Computed values

HSE06 + spin-orbit coupling predicts that holes in Ba2HfS4 [No. 139] has a Seebeck coefficient at 600 K (doping 1e+18 per cm³) of 724 μV/K, a Seebeck coefficient at 600 K (doping 1e+19 per cm³) of 526 μV/K, a Seebeck coefficient at 600 K (doping 1e+20 per cm³) of 332 μV/K and a Seebeck coefficient at 600 K (doping 1e+21 per cm³) of 161 μV/K.
r2SCAN + spin-orbit coupling predicts that holes in Sr6YAl(BO3)6 [No. 148] (remark: The holes are so heavy that they may hop rather than move in bands, which the calculation assumes) has a Seebeck coefficient at 600 K (doping 1e+18 per cm³) of 842 μV/K, a Seebeck coefficient at 600 K (doping 1e+19 per cm³) of 643 μV/K, a Seebeck coefficient at 600 K (doping 1e+20 per cm³) of 445 μV/K and a Seebeck coefficient at 600 K (doping 1e+21 per cm³) of 246 μV/K.
HSE06 + spin-orbit coupling gives holes in Bi4Ta2O11 [P-1] a Seebeck coefficient at 600 K (doping 1e+18 per cm³) of 755 μV/K, a Seebeck coefficient at 600 K (doping 1e+19 per cm³) of 556 μV/K, a Seebeck coefficient at 600 K (doping 1e+20 per cm³) of 358 μV/K and a Seebeck coefficient at 600 K (doping 1e+21 per cm³) of 157 μV/K.
r2SCAN + spin-orbit coupling predicts that holes in Na2Mg(SeO4)2·2H2O [P-1] (remark: The holes are so heavy that they may hop rather than move in bands, which the calculation assumes) has a Seebeck coefficient at 600 K (doping 1e+18 per cm³) of 834 μV/K, a Seebeck coefficient at 600 K (doping 1e+19 per cm³) of 635 μV/K, a Seebeck coefficient at 600 K (doping 1e+20 per cm³) of 437 μV/K and a Seebeck coefficient at 600 K (doping 1e+21 per cm³) of 243 μV/K.
HSE06 + spin-orbit coupling gives holes in Ba2InGaS5 [Cmc21] a Seebeck coefficient at 600 K (doping 1e+18 per cm³) of 659 μV/K, a Seebeck coefficient at 600 K (doping 1e+19 per cm³) of 462 μV/K, a Seebeck coefficient at 600 K (doping 1e+20 per cm³) of 271 μV/K and a Seebeck coefficient at 600 K (doping 1e+21 per cm³) of 115 μV/K.
r2SCAN + spin-orbit coupling predicts that electrons in CsAgCl2 [Cmcm] has a Seebeck coefficient at 600 K (doping 1e+18 per cm³) of -471 μV/K, a Seebeck coefficient at 600 K (doping 1e+19 per cm³) of -276 μV/K and a Seebeck coefficient at 600 K (doping 1e+20 per cm³) of -108 μV/K.
HSE06 + spin-orbit coupling predicts that holes in MgHg2Te3 [No. 9] has a Seebeck coefficient at 600 K (doping 1e+18 per cm³) of 559 μV/K, a Seebeck coefficient at 600 K (doping 1e+19 per cm³) of 363 μV/K, a Seebeck coefficient at 600 K (doping 1e+20 per cm³) of 179 μV/K and a Seebeck coefficient at 600 K (doping 1e+21 per cm³) of 61 μV/K.
HSE06 + spin-orbit coupling predicts that electrons as charge carriers in Ag3SF [No. 146] has a Seebeck coefficient at 600 K (doping 1e+18 per cm³) of -440 μV/K, a Seebeck coefficient at 600 K (doping 1e+19 per cm³) of -247 μV/K and a Seebeck coefficient at 600 K (doping 1e+20 per cm³) of -91 μV/K.
r2SCAN + spin-orbit coupling gives electrons in HfZrTiNi3PdAs4 [Pm] (remark: The undoped crystal's own electrons and holes change the coefficient by 10 μV/K or more up to 10²¹ per cm³ at 300 K, up to 10²¹ at 600 K and up to 10²¹ at 900 K, and the second set's often at heavier doping and lower temperature too. Those values hang on the overlap, and on giving electrons and holes the same relaxation time. r2SCAN can close a real gap. HSE06 gives these bands no gap) a Seebeck coefficient at 600 K (doping 1e+18 per cm³) of -11 μV/K, a Seebeck coefficient at 600 K (doping 1e+19 per cm³) of -12 μV/K, a Seebeck coefficient at 600 K (doping 1e+20 per cm³) of -20 μV/K and a Seebeck coefficient at 600 K (doping 1e+21 per cm³) of -73 μV/K.
HSE06 + spin-orbit coupling gives holes in barium triselenide (BaSe3) [No. 113] a Seebeck coefficient at 600 K (doping 1e+18 per cm³) of 772 μV/K, a Seebeck coefficient at 600 K (doping 1e+19 per cm³) of 574 μV/K, a Seebeck coefficient at 600 K (doping 1e+20 per cm³) of 380 μV/K and a Seebeck coefficient at 600 K (doping 1e+21 per cm³) of 200 μV/K.
r2SCAN + spin-orbit coupling predicts that electrons as charge carriers in Ag2CdSiTe3S [No. 8] (remark: The undoped crystal's own electrons and holes change the coefficient by 10 μV/K or more up to 10¹⁸ per cm³ at 900 K, and the second set's often at heavier doping and lower temperature too. Those values hang on the gap, and on giving electrons and holes the same relaxation time. r2SCAN usually makes a gap too narrow. HSE06 gives these bands a gap of 1.13 eV) has a Seebeck coefficient at 600 K (doping 1e+18 per cm³) of -352 μV/K, a Seebeck coefficient at 600 K (doping 1e+19 per cm³) of -180 μV/K and a Seebeck coefficient at 600 K (doping 1e+20 per cm³) of -95 μV/K.
HSE06 + spin-orbit coupling gives electrons as charge carriers in BiAsSe3 [No. 160] a Seebeck coefficient at 600 K (doping 1e+18 per cm³) of -359 μV/K, a Seebeck coefficient at 600 K (doping 1e+19 per cm³) of -212 μV/K and a Seebeck coefficient at 600 K (doping 1e+20 per cm³) of -101 μV/K.